r²SCAN+D4 predicts that Hg9O6Br2 [P1] has a magnetic moment of 0.00 μB/atom.
r²SCAN+U+rVV10 predicts that InFeZnO4 [P2/m] has a gain of a spin spiral over the lowest collinear order of 0.0 meV per magnetic atom, a share of a twist's cost that competing couplings take away of 0.0 %, an angle from collinear of the spiral's nearest spins that turn of 0.00 ° and a twist of the spin spiral of 0 ° per nm.